Simulation summary

compound; symmetry; theory; remark; formation energy [eV atom⁻¹]
CdZn2HgSSe3; Cm, monoclinic; DFT (PBEsol); -; -0.53
Ir3MoTi4; P4/mmm, tetragonal; HSE06 hybrid DFT; doubtful: it includes the strain energy of another functional's geometry; -0.82
Pb3SnSTe3; Pmm2, orthorhombic; MACE-MPA-0 (machine-learned potential); -; -0.41
SnBaAs; P21/m, monoclinic; SevenNet-0 (machine-learned potential); -; -0.73